First-principles data

harmonic transition-state theory on RPBE//rev-vdW-DF2 gives hydrogen transfer from adsorbed Ta(CH$_3$O)$_2$(NH) to the N-terminated ε-TaN(10$\bar{1}$1) surface to form adsorbed Ta(CH$_3$O)$_2$N a log10 of the rate constant of the forward reaction in s⁻¹ at 200 °C of 3.5, a log10 of the rate constant of the forward reaction in s⁻¹ at 300 °C of 5.1, a log10 of the rate constant of the forward reaction in s⁻¹ at 400 °C of 6.3 and a log₁₀(k_−1/s⁻¹), reverse step, per site with θ = 1 for each reacting adsorbate, T = 300 °C of -1.1.

harmonic transition-state theory on rev-vdW-DF2 predicts that the surface reaction CCHCHCHCCHO* + O* ⟶ CCCHCHCCHO* + OH* on the Mo(111) slab (remark: this method missed its lab check on barriers) has a common logarithm of the rate constant of the forward reaction in s⁻¹ per site, at 200 °C and unit coverages of 2.5, a common logarithm of the rate constant of the forward reaction in s⁻¹ per site, at 300 °C and unit coverages of 4.3, a common logarithm of the rate constant of the forward reaction in s⁻¹ per site, at 400 °C and unit coverages of 5.6 and a log₁₀(k_−1/s⁻¹), reverse step, per site with θ = 1 for each reacting adsorbate, T = 300 °C of 3.3.

harmonic transition-state theory on r2SCAN+rVV10//rev-vdW-DF2 gives the elementary step NHN* + * → NH* + N* on W(110) (remark: the same calculation in rev-vdW-DF2 missed its lab check on barriers) a log10 of the rate constant of the forward reaction in s⁻¹ at 200 °C of 11.5, a log10 of the rate constant of the forward reaction in s⁻¹ at 300 °C of 11.8, a log10 of the rate constant of the forward reaction in s⁻¹ at 400 °C of 12.0 and a log₁₀(k_−1/s⁻¹), reverse step, per site with θ = 1 for each reacting adsorbate, T = 300 °C of -10.7.

harmonic transition-state theory on r2SCAN+rVV10//rev-vdW-DF2 gives the reaction CH3C(CH)N* → CH2C(CH)N* + H* on Si-terminated hexagonal MoSi2(10-11) (remark: the same calculation in rev-vdW-DF2 missed its lab check on barriers) a log10 of the rate constant of the forward reaction in s⁻¹ at 200 °C of 2.5, a log10 of the rate constant of the forward reaction in s⁻¹ at 300 °C of 4.2, a log10 of the rate constant of the forward reaction in s⁻¹ at 400 °C of 5.5 and a log₁₀(k_−1/s⁻¹), reverse step, per site with θ = 1 for each reacting adsorbate, T = 300 °C of 5.1.

harmonic transition-state theory on r2SCAN+rVV10//rev-vdW-DF2 gives the elementary step C$_2$H$_5$* → C$_2$H$_4$* + H* at the Al/Sc-terminated (111) surface of Al$_3$Sc (remark: the same calculation in rev-vdW-DF2 missed its lab check on barriers) a log10 of the rate constant of the forward reaction in s⁻¹ at 200 °C of 5.2, a log10 of the rate constant of the forward reaction in s⁻¹ at 300 °C of 6.7, a log10 of the rate constant of the forward reaction in s⁻¹ at 400 °C of 7.8 and a log₁₀(k_−1/s⁻¹), reverse step, per site with θ = 1 for each reacting adsorbate, T = 300 °C of 5.5.

harmonic transition-state theory on optB88-vdW//rev-vdW-DF2 gives the reaction CHNC(CH3)NC* → CNC(CH3)NC* + H* on Ru(0001) (remark: the same calculation in rev-vdW-DF2 missed its lab check on barriers) a log10 of the rate constant of the forward reaction in s⁻¹ at 200 °C of 9.1, a log10 of the rate constant of the forward reaction in s⁻¹ at 300 °C of 9.8, a log10 of the rate constant of the forward reaction in s⁻¹ at 400 °C of 10.3 and a log₁₀(k_−1/s⁻¹), reverse step, per site with θ = 1 for each reacting adsorbate, T = 300 °C of 6.2.

harmonic transition-state theory on RPBE//rev-vdW-DF2 gives the CH$_2$CHCHCHCHCHCC* fragmentation step giving CHCHCHCC* + CH$_2$CHCH* on an Cu(111) slab a log10 of the rate constant of the forward reaction in s⁻¹ at 200 °C of -7.0, a log10 of the rate constant of the forward reaction in s⁻¹ at 300 °C of -3.6, a log10 of the rate constant of the forward reaction in s⁻¹ at 400 °C of -1.2 and a log₁₀(k_−1/s⁻¹), reverse step, per site with θ = 1 for each reacting adsorbate, T = 300 °C of 8.6.

harmonic transition-state theory on RPBE//rev-vdW-DF2 gives the reaction Al(C2H5)(Cp)* → Al(Cp)* + C2H5* on Al-terminated Al3Ti(110) (remark: the saddle has no imaginary mode on a rigid slab) a log10 of the rate constant of the forward reaction in s⁻¹ at 200 °C of 11.5, a log10 of the rate constant of the forward reaction in s⁻¹ at 300 °C of 11.6, a log10 of the rate constant of the forward reaction in s⁻¹ at 400 °C of 11.7 and a log₁₀(k_−1/s⁻¹), reverse step, per site with θ = 1 for each reacting adsorbate, T = 300 °C of 8.3.

harmonic transition-state theory on optB88-vdW//rev-vdW-DF2 predicts that the reaction CHC* → CH* + C* on Rh(111) (remark: the same calculation in rev-vdW-DF2 missed its lab check on barriers) has a log10 of the rate constant of the forward reaction in s⁻¹ at 200 °C of 3.7, a log10 of the rate constant of the forward reaction in s⁻¹ at 300 °C of 5.2, a log10 of the rate constant of the forward reaction in s⁻¹ at 400 °C of 6.3 and a log₁₀(k_−1/s⁻¹), reverse step, per site with θ = 1 for each reacting adsorbate, T = 300 °C of 1.5.

harmonic transition-state theory on optB88-vdW//rev-vdW-DF2 gives the elementary step CHCHCCHO* + * → CHCHCCO* + H* on Ir(111) (remark: the same calculation in rev-vdW-DF2 missed its lab check on barriers) a log10 of the rate constant of the forward reaction in s⁻¹ at 200 °C of 7.7, a log10 of the rate constant of the forward reaction in s⁻¹ at 300 °C of 8.8, a log10 of the rate constant of the forward reaction in s⁻¹ at 400 °C of 9.6 and a log₁₀(k_−1/s⁻¹), reverse step, per site with θ = 1 for each reacting adsorbate, T = 300 °C of 6.5.

harmonic transition-state theory on r2SCAN+rVV10//rev-vdW-DF2 predicts that the reaction vtms* → Si(CH3)3* + CH2CH* on Al-terminated θ-CuAl2(001) (vtms: vinyltrimethylsilane, SiC5H12) (remark: the same calculation in rev-vdW-DF2 missed its lab check on barriers) has a log10 of the rate constant of the forward reaction in s⁻¹ at 200 °C of -1.4, a log10 of the rate constant of the forward reaction in s⁻¹ at 300 °C of 1.0, a log10 of the rate constant of the forward reaction in s⁻¹ at 400 °C of 2.7, a log₁₀(k_−1/s⁻¹), reverse step, per site with θ = 1 for each reacting adsorbate, T = 300 °C of 1.6 and a log10 of the reaction probability per gas-surface collision at 300 °C of -2.5.

harmonic transition-state theory on r2SCAN+rVV10//rev-vdW-DF2 predicts that the reaction C2H2* → 2 CH* on Ni-terminated δ-Ni2Si(100) (axes b < a < c) (remark: the same calculation in rev-vdW-DF2 missed its lab check on barriers; the saddle has no imaginary mode on a rigid slab; the surface itself rearranges; the barrier may be too low, as DFT didn't follow the whole path) has a log10 of the rate constant of the forward reaction in s⁻¹ at 200 °C of -4.2, a log10 of the rate constant of the forward reaction in s⁻¹ at 300 °C of -1.1, a log10 of the rate constant of the forward reaction in s⁻¹ at 400 °C of 1.0, a log₁₀(k_−1/s⁻¹), reverse step, per site with θ = 1 for each reacting adsorbate, T = 300 °C of 4.6 and a log10 of the reaction probability per gas-surface collision at 300 °C of 0.0.

harmonic transition-state theory on optB88-vdW//rev-vdW-DF2 gives dissociation of adsorbed B2 into 2 adsorbed B atoms on Al/Rh-terminated RhAl(110) (remark: the same calculation in rev-vdW-DF2 missed its lab check on barriers; the barrier may be too low, as DFT didn't follow the whole path) a log10 of the rate constant of the forward reaction in s⁻¹ at 200 °C of 4.2, a log10 of the rate constant of the forward reaction in s⁻¹ at 300 °C of 5.8, a log10 of the rate constant of the forward reaction in s⁻¹ at 400 °C of 6.9 and a log₁₀(k_−1/s⁻¹), reverse step, per site with θ = 1 for each reacting adsorbate, T = 300 °C of 1.7.

harmonic transition-state theory on RPBE//rev-vdW-DF2 predicts that (CH$_3$)$_3$CNH$_2$* → (CH$_3$)$_3$CNH* + H* on the Si-terminated TaSi$_2$(10$\bar{1}$2) surface has a log10 of the rate constant of the forward reaction in s⁻¹ at 200 °C of 2.2, a log10 of the rate constant of the forward reaction in s⁻¹ at 300 °C of 4.1, a log10 of the rate constant of the forward reaction in s⁻¹ at 400 °C of 5.4, a log₁₀(k_−1/s⁻¹), reverse step, per site with θ = 1 for each reacting adsorbate, T = 300 °C of 0.9 and a log10 of the reaction probability per gas-surface collision at 300 °C of -10.6.

harmonic transition-state theory on RPBE//rev-vdW-DF2 gives the reaction CH3CHCH3* → CH3CHCH2* + H* on Si-terminated C54-TiSi2(111) a log10 of the rate constant of the forward reaction in s⁻¹ at 200 °C of -1.4, a log10 of the rate constant of the forward reaction in s⁻¹ at 300 °C of 1.0, a log10 of the rate constant of the forward reaction in s⁻¹ at 400 °C of 2.7 and a log₁₀(k_−1/s⁻¹), reverse step, per site with θ = 1 for each reacting adsorbate, T = 300 °C of 6.4.

harmonic transition-state theory on RPBE//rev-vdW-DF2 gives Al(CH$_3$CH(CH$_2$)CH$_3$)_ads + H_ads → Al_ads + CH$_3$CH(CH$_3$)CH$_3$_ads on a NiAl(110) slab with a mixed Al/Ni top layer a common logarithm of the rate constant of the forward reaction in s⁻¹ per site, at 200 °C and unit coverages of -6.4, a common logarithm of the rate constant of the forward reaction in s⁻¹ per site, at 300 °C and unit coverages of -2.9, a common logarithm of the rate constant of the forward reaction in s⁻¹ per site, at 400 °C and unit coverages of -0.5 and a log₁₀(k_−1/s⁻¹), reverse step, per site with θ = 1 for each reacting adsorbate, T = 300 °C of 2.3.

harmonic transition-state theory on optB88-vdW//rev-vdW-DF2 gives the elementary step HfBr$_3$* → HfBr$_2$* + Br* at the Hf/N-terminated (100) surface of HfN (remark: the same calculation in rev-vdW-DF2 missed its lab check on barriers; the program warned about an electronic state) a log10 of the rate constant of the forward reaction in s⁻¹ at 200 °C of 10.0, a log10 of the rate constant of the forward reaction in s⁻¹ at 300 °C of 10.4, a log10 of the rate constant of the forward reaction in s⁻¹ at 400 °C of 10.7 and a log₁₀(k_−1/s⁻¹), reverse step, per site with θ = 1 for each reacting adsorbate, T = 300 °C of 8.4.

harmonic transition-state theory on r2SCAN+rVV10//rev-vdW-DF2 predicts that the dissociation of adsorbed SiH$_2$Cl to adsorbed SiHCl and H on Sc/Si-terminated ScSi(010) (unit cell with c < a < b) (remark: the same calculation in rev-vdW-DF2 missed its lab check on barriers; no saddle, as the path falls straight to the products) has a log10 of the rate constant of the forward reaction in s⁻¹ at 200 °C of 11.7, a log10 of the rate constant of the forward reaction in s⁻¹ at 300 °C of 11.7, a log10 of the rate constant of the forward reaction in s⁻¹ at 400 °C of 11.7 and a log₁₀(k_−1/s⁻¹), reverse step, per site with θ = 1 for each reacting adsorbate, T = 300 °C of 12.0.

harmonic transition-state theory on r2SCAN+rVV10//rev-vdW-DF2 predicts that the surface reaction SiF$_2$CH$_3$_ads → CH$_3$_ads + SiF$_2$_ads at the Co/Si-terminated (100) surface of CoSi (remark: the same calculation in rev-vdW-DF2 missed its lab check on barriers; the slab's lower magnetic state isn't used) has a log10 of the rate constant of the forward reaction in s⁻¹ at 200 °C of 5.2, a log10 of the rate constant of the forward reaction in s⁻¹ at 300 °C of 6.5, a log10 of the rate constant of the forward reaction in s⁻¹ at 400 °C of 7.3 and a log₁₀(k_−1/s⁻¹), reverse step, per site with θ = 1 for each reacting adsorbate, T = 300 °C of 8.6.

harmonic transition-state theory on r2SCAN+rVV10//rev-vdW-DF2 predicts that the reaction HCl* + O* → OH* + Cl* on Si-terminated MnP-type RhSi(011) (axes b < a < c) (remark: the same calculation in rev-vdW-DF2 missed its lab check on barriers) has a common logarithm of the rate constant of the forward reaction in s⁻¹ per site, at 200 °C and unit coverages of 12.4, a common logarithm of the rate constant of the forward reaction in s⁻¹ per site, at 300 °C and unit coverages of 12.5, a common logarithm of the rate constant of the forward reaction in s⁻¹ per site, at 400 °C and unit coverages of 12.6 and a log₁₀(k_−1/s⁻¹), reverse step, per site with θ = 1 for each reacting adsorbate, T = 300 °C of -8.8.

harmonic transition-state theory on RPBE//rev-vdW-DF2 predicts that the reaction W((CH3)3CN)2(N(CH3)2)2* → W((CH3)3CN)(N(CH3)2)2* + (CH3)3CN* on Si-terminated tetragonal WSi2(112) has a log10 of the rate constant of the forward reaction in s⁻¹ at 200 °C of -11.4, a log10 of the rate constant of the forward reaction in s⁻¹ at 300 °C of -7.4, a log10 of the rate constant of the forward reaction in s⁻¹ at 400 °C of -4.5, a log₁₀(k_−1/s⁻¹), reverse step, per site with θ = 1 for each reacting adsorbate, T = 300 °C of -17.1 and a log10 of the reaction probability per gas-surface collision at 300 °C of -31.1.

harmonic transition-state theory on r2SCAN+rVV10//rev-vdW-DF2 gives the reaction Al(CH3CH(CH2)CH3)2(CH3)* → Al(CH3CH(CH2)CH3)(CH3)* + CH3CH(CH2)CH3* on Al-terminated Al3Ta(110) (remark: the same calculation in rev-vdW-DF2 missed its lab check on barriers; a bond is so stretched that an adsorbate may be little more than its pieces; the saddle has no imaginary mode on a rigid slab; the path may not begin at the reactant's pose) a log10 of the rate constant of the forward reaction in s⁻¹ at 200 °C of 8.8, a log10 of the rate constant of the forward reaction in s⁻¹ at 300 °C of 9.4 and a log10 of the rate constant of the forward reaction in s⁻¹ at 400 °C of 9.8.

harmonic transition-state theory on rev-vdW-DF2 predicts that the elementary step Ti(NH$_2$)Cl$_2$* → Ti(NH$_2$)Cl* + Cl* at the N/Ti-terminated (100) surface of TiN (remark: this method missed its lab check on barriers) has a log10 of the rate constant of the forward reaction in s⁻¹ at 200 °C of 3.3, a log10 of the rate constant of the forward reaction in s⁻¹ at 300 °C of 5.0, a log10 of the rate constant of the forward reaction in s⁻¹ at 400 °C of 6.1 and a log₁₀(k_−1/s⁻¹), reverse step, per site with θ = 1 for each reacting adsorbate, T = 300 °C of 10.7.

harmonic transition-state theory on optB88-vdW//rev-vdW-DF2 predicts that the surface dissociation step TiI4* + * → TiI3* + I* on Si/Ti-terminated Ti5Si3(0001) (remark: the same calculation in rev-vdW-DF2 missed its lab check on barriers; its magnetic state may differ from rev-vdW-DF2's; the program warned about an electronic state; the barrier may be far too high, as the path may not begin at the reactant's lowest pose; it probably has a faster way to split) has a log10 of the rate constant of the forward reaction in s⁻¹ at 200 °C of 4.7, a log10 of the rate constant of the forward reaction in s⁻¹ at 300 °C of 6.0 and a log10 of the rate constant of the forward reaction in s⁻¹ at 400 °C of 7.0.